Computed values

r2SCAN meta-GGA predicts that Mo-site Ta (TaMo) in beta-MoO₄Zn (1 in 4) has a lattice constant a of 4.670 Å, a lattice constant b of 5.729 Å, a lattice constant c of 4.912 Å, a mean distance from the doped site to its 4 nearest neighbours of 1.920 Å and a change in volume per atom of 0.487 %.
rVV10 predicts that Bi-site Sn (SnBi) (site 1 of 4) in Bi₈Te₃ (R3̄m) (12.5% Sn) has a lattice constant a of 4.538 Å, a lattice constant c of 67.04 Å, a mean distance from the doped site to its 6 nearest neighbours of 3.297 Å and a change in volume per atom of -1.385 %.